Simulation summary

* O vacancy–N complex near the amorphous Al2O3/bixbyite In2O3(001) interface, 2.4 Å into the bixbyite In2O3 from interface 1: HSE06 (remark: one site in one model; shallow levels aren't counted; the passivant doesn't stay bonded at the defect; the defect moves or rebonds away from this site; includes a wider rearrangement of the stack; a more oxidized form may be more stable) equilibrium charge state (EF at the VBM of bixbyite-phase In2O3) 5 e
* F-covered HfN(100) at a coverage of 2.5 F atoms/nm², starting from the clean surface, 0.81 nm² cell: r²SCAN+rVV10 (remark: from a provisional projection) baseline mean ICOHP per surviving Hf–N back bond, prior to modification, surface Hf that goes on to bond 1 added F -4.08 eV, final-state average ICOHP of the unbroken back bonds to N of surface Hf atoms having 1 added F neighbors -3.59 eV
* ligand-exchange pathway from Mo(CH3)F5 + Al(CH3)3 to Mo(CH3)2F4 + Al(CH3)2F in the gas phase: ωB97M-V//ωB97X-D3(BJ) (ωB97X-V for some structures) (remark: not checked against measurements) enthalpic barrier at 298 K from infinitely separated reactants along the singlet reaction path -39.6 kJ/mol
* Ga7AlAs8 [F-43m, #216], palladium interstitial defect (Pd_i), an ordered alloy: r²SCAN with HSE06 band edges (remark: a lower state may be missing; a further charge may be stable) stable dopant charge state q (the only one) 0.00 e